{"formula": "wurtzite AlN", "case": "H–Sc defect pair (Hᵢ–Sc_Al), charge 0, spin 1/2, about Cs symmetry", "xc": "PBEsol on HSE06 geometries", "remark": "this charge is never the stable one", "spin population summed over all Al atoms [electrons]": 0.09, "spin population summed over all H atoms [electrons]": 0.46, "spin population summed over all N atoms [electrons]": 0.42, "spin population summed over all Sc atoms [electrons]": 0.03}
{"formula": "α-Al2O3", "sg": "R-3c", "case": "C on O's site next to La on Al's site, charge +1, spin 1/2, about C1 symmetry", "xc": "r2SCAN on HSE06 geometries", "remark": "this charge is never the stable one", "spin population summed over all Al atoms [electrons]": 0.10, "spin population summed over all C atoms [electrons]": 0.59, "spin population summed over all La atoms [electrons]": 0.01, "spin population summed over all O atoms [electrons]": 0.29}